First-principles data

C6H16Cl2GeN8 (space group C2/c, No. 15) / r2SCAN+rVV10 / electron mass (along b): 2.9 m_e / electron mass (along a): 6.4 m_e / electron mass (normal to the ab plane): 26 m_e
ZnNiTiO4 (zinc nickel titanium oxide) (space group Imma, No. 74) / r2SCAN+U / electron mass (along a): 0.97 m_e / electron mass (along b): 1.1 m_e / electron mass (along c): 2.5 m_e
EuKP4O12 (space group P21, No. 4) / r2SCAN meta-GGA / electron mass (along b): 28 m_e
Sc2O2IBr (space group C2/m, No. 12) / r2SCAN+rVV10 / electron mass (along c): 0.98 m_e / electron mass (along b): 2.3 m_e
CaPtO3 (calcium platinum oxide) (space group R-3, No. 148) / r2SCAN meta-GGA / electron mass (in the ab plane): 2.6 m_e / electron mass (along c): 23 m_e
Na3ScMo2O6 (space group C2/m) / r2SCAN+U / electron mass (at 16° from c): 6.3 m_e / electron mass (at 16° from the normal to the bc plane): 8.2 m_e / electron mass (along b): 8.6 m_e
Na2PbRu3O8 (sodium lead ruthenium oxide) (space group R3m, No. 160) / r2SCAN meta-GGA / electron mass (in the ab plane): 26 m_e / electron mass (along c): 47 m_e
PHF4 (space group P21/c, No. 14) / r2SCAN+rVV10 / electron mass (at 2° from c): 1.3 m_e / electron mass (along b): 5.0 m_e / electron mass (at 2° from the normal to the bc plane): 24 m_e
C16H17NO6 (space group P-1, No. 2) / r2SCAN+rVV10 / electron mass (at 3° from a): 18 m_e
NaLi4ReO6 (space group C2/m) / r2SCAN meta-GGA / electron mass (at 8° from the normal to the bc plane): 1.9 m_e / electron mass (along b): 2.1 m_e / electron mass (at 8° from c): 5.0 m_e
NaLaRhH5 (sodium lanthanum rhodium hydride) (space group P4/nmm, No. 129) / r2SCAN meta-GGA / electron mass (in the ab plane): 0.92 m_e / electron mass (along c): 34 m_e
TlSmSe2 (thallium samarium selenide) (space group R-3m, No. 166) / r2SCAN+rVV10 / electron mass (in the ab plane): 0.50 m_e / electron mass (along c): 5.8 m_e